Computed values

| Formula | Space group | System | Functional | Remark | Result |
|---|---|---|---|---|---|
| B19 TiPd | - | - | optB86b-vdW | - | electronic DOS in a window of about ±0.2 eV centered on the Fermi energy 1.240 states/eV per atom; average Fermi velocity 2.794 10⁵ m/s |
| TiTaSi2 | Immm | (100) surface, 5.4 Å film | PW91 | doubtful | electronic DOS in a window of about ±0.2 eV centered on the Fermi energy 0.847 states/eV per atom |
| B2 CoGa(110) | - | 12.2 Å film | DFT (PBEsol) | - | electronic DOS in a window of about ±0.2 eV centered on the Fermi energy 0.611 states/eV per atom |
| HfTiGe₂(010) | Amm2, No. 38 | 3.8 Å film | DFT-LDA | - | electronic DOS in a window of about ±0.2 eV centered on the Fermi energy 1.155 states/eV per atom |
| HfZrTiN₃(010) | Imm2, No. 44 | 8.9 Å film | rVV10 | - | electronic DOS in a window of about ±0.2 eV centered on the Fermi energy 0.492 states/eV per atom |
| chromium monotelluride (CrTe) | - | (101̄0)-cut slab, about 10 Å thick | DFT (PBEsol) | - | electronic DOS in a window of about ±0.2 eV centered on the Fermi energy 0.589 states/eV per atom; spin polarization near the Fermi level 34.66 %; largest single-site spin moment (m_max) 3.527 μB |
| YMnSi(100) | P4/nmm, No. 129 | 7.7 Å film | DFT (PBEsol) | - | electronic DOS in a window of about ±0.2 eV centered on the Fermi energy 0.957 states/eV per atom; spin polarization near the Fermi level -11.62 %; largest single-site spin moment (m_max) 2.183 μB |
| CuZn(112̄0) | R3̄m, No. 166 | 6.5 Å film | DFT (PBEsol) | - | electronic DOS in a window of about ±0.2 eV centered on the Fermi energy 0.417 states/eV per atom |
| AuAg | P-6m2 | (11-20) surface, 7.3 Å film | DFT (PBE) | doubtful | electronic DOS in a window of about ±0.2 eV centered on the Fermi energy 0.280 states/eV per atom |
| PdSn₄ | Ccce, No. 68 | - | DFT (PBEsol) | - | electronic DOS in a window of about ±0.2 eV centered on the Fermi energy 0.329 states/eV per atom |
| AlB2-type tantalum diboride | - | - | rSCAN | - | electronic DOS in a window of about ±0.2 eV centered on the Fermi energy 0.312 states/eV per atom; average Fermi velocity 9.190 10⁵ m/s |
| β-cobalt aluminide(110) | - | 6.0 Å film | DFT (PBE) | - | electronic DOS in a window of about ±0.2 eV centered on the Fermi energy 0.887 states/eV per atom |
| Co₂CrSi(110) | Fm3̄m, No. 225 | 4.0 Å film | DFT (PBE) | - | electronic DOS in a window of about ±0.2 eV centered on the Fermi energy 1.205 states/eV per atom; spin polarization near the Fermi level 47.18 %; largest single-site spin moment (m_max) 2.337 μB |
| 4H-Ag | P63/mmc | (0001) surface, 16.5 Å film | MS2 | - | electronic DOS in a window of about ±0.2 eV centered on the Fermi energy 0.294 states/eV per atom |
| ZrTi₂NbN₄ | R3m, No. 160 | - | r2SCAN meta-GGA | - | electronic DOS in a window of about ±0.2 eV centered on the Fermi energy 0.387 states/eV per atom |
| VCoSi(010) | Pnma, No. 62 | 3.5 Å film | r2SCAN meta-GGA | doubtful | electronic DOS in a window of about ±0.2 eV centered on the Fermi energy 0.695 states/eV per atom |
| WMoN₂(100) | Imm2, No. 44 | 4.3 Å film | DFT (PBEsol) | - | electronic DOS in a window of about ±0.2 eV centered on the Fermi energy 0.657 states/eV per atom |
| CoNiSi2 | Pmc21 | (010) surface, 17.5 Å film | DFT (PBE) | - | electronic DOS in a window of about ±0.2 eV centered on the Fermi energy 0.428 states/eV per atom |
| Fe3Si | Fm-3m | (110) surface, 4.0 Å film | DFT (PBE) | - | electronic DOS in a window of about ±0.2 eV centered on the Fermi energy 1.082 states/eV per atom; spin polarization near the Fermi level -55.86 %; largest single-site spin moment (m_max) 2.682 μB |
| IrO2 | - | (100) film, about 9 Å thick, with S for the outermost O | DFT (PBEsol) | - | electronic DOS in a window of about ±0.2 eV centered on the Fermi energy 0.521 states/eV per atom |
| TiZrCN(110) | P4/mmm, No. 123 | 4.5 Å film | r2SCAN meta-GGA | - | electronic DOS in a window of about ±0.2 eV centered on the Fermi energy 0.355 states/eV per atom |
| LiMg₂Pt | Fm3̄m, No. 225 | - | DFT (PBEsol) | - | electronic DOS in a window of about ±0.2 eV centered on the Fermi energy 0.365 states/eV per atom; average Fermi velocity 8.133 10⁵ m/s |
| lithium-intercalated graphite (LiC₆) | - | (101̄0)-oriented surface, 11.2 Å film | DFT (PBE) | - | electronic DOS in a window of about ±0.2 eV centered on the Fermi energy 0.282 states/eV per atom |
| TiTa₂NbO₈(010) | Imm2, No. 44 | 3.4 Å film | DFT (PBEsol) | - | electronic DOS in a window of about ±0.2 eV centered on the Fermi energy 0.412 states/eV per atom; spin polarization near the Fermi level 71.62 % |